Calculated properties

rev-vdW-DF2 run on α-cristobalite SiO2(101) surface with 4.9 single silanol groups per nm², band of the antisymmetric Hf-Cl stretch of Cl bonded to Hf (one mode per cell) at the reacting site before the step O-HfCl3* + MeOH → O-HfCl2(OMe)* + HCl (earlier: HfCl4 binds at O-H and loses Cl as HCl), lateral cell size 1.6 nm² finished: average bond length for the stretching mode = 2.373 Å